DFT results

hybrid DFT (HSE06) predicts that Ba5Ta4O15 (P-3m1) (+3% biaxial strain in the (0001) plane) has a calculated smallest direct gap of 4.359 eV.
PBEsol+D3(BJ)+SOC gives Al₂InN₃ (P3m1) a calculated smallest direct gap of 0.971 eV.
DD-r2SCANH predicts that Al₂GaP₃ (P31m) has a calculated smallest direct gap of 2.984 eV.
hybrid DFT (HSE06) predicts that Al₂BiLaO₆ (R3) (biaxial ε∥ = +2%, (0001) plane) has a calculated smallest direct gap of 4.575 eV.
DD-RSH-CAM gives Hg₂MgS₆Zn₃ (P3m1) (P = 1 GPa) a calculated smallest direct gap of 2.378 eV.
HISS predicts that In₃NO₃ (R3̄m) has a calculated smallest direct gap of 2.134 eV.
hybrid DFT (HSE06) gives Al₂BGaN₄ (R3m) a calculated smallest direct gap of 4.652 eV.
hybrid DFT (HSE06) predicts that Bi₂GeSeTe₃ (R3m) (biaxial ε∥ = +1.2%, (112̄0) plane) has a calculated smallest direct gap of 0.306 eV.
hybrid DFT (HSE06) gives H₂La₂SeTe (P6̄m2) a calculated smallest direct gap of 2.501 eV.
MGGAC gives K₂S₄SnTh (P2/m) (using the Rb₂ThSnS₄ cell parameters) a calculated smallest direct gap of 2.088 eV.
hybrid DFT (HSE06) predicts that MgSe (R3m) (uniaxial [11̄00] strain of +2%) has a calculated smallest direct gap of 3.555 eV. In experiments on unstrained MgSe (zinc blende, F-43m), the band gap is 4.05 eV (300 K).
HISS+SOC predicts that As₂In₇P₅ (R3m) has a calculated smallest direct gap of 1.171 eV.
DFT (PBEsol) gives Ag₂BaCl₈ (I422) a calculated smallest direct gap of 0.708 eV.
hybrid DFT (HSE06) gives gamma-Ge₃N₄ (Fd3̄m) (uniaxial [111] strain of +3%) a calculated smallest direct gap of 3.096 eV.
hybrid DFT (HSE06) gives zinc-blende BeS (F-43m) (-2% biaxial strain in the (110) plane) a calculated smallest direct gap of 6.663 eV.
HSE03 gives InO₄V-I a calculated smallest direct gap of 4.408 eV.